Computed values

Within PBEsol+D3(BJ), wurtzite GeC (P63mc) is found to have a calculated bandgap of 2.33 eV.